baddeleyite-type HfO₂, V_O–Ca_Hf, charge -1, spin 1/2, on the O site with 3 Hf at a mean 2.08 Å, about C1 symmetry, nucleus: Hf with 6 O at 2.04 to 2.23 Å, 3.44 Å from the atom with the most spin by HSE06 (remark: hardly checked against measurements for such a metal; the orbital term is left out, and may be large; the isotropic part lacks core polarization) => Hf-177 isotropic HFCC 105 MHz, axial part (A∥ − A_iso)/2 of the ¹⁷⁷Hf hyperfine tensor 10.9 MHz